Calculated properties

compound	system	theory	remark	E$_{seg}$,min (from a bulk Ru substitutional site, negative if bound) [eV]
Zn-doped (20$\bar{2}$1)[1$\bar{2}$10] symmetric tilt GB in hcp Ru	one impurity atom per 0.72 nm²	DFT (PBEsol)	the same calculation in r2SCAN missed its lab check	-0.74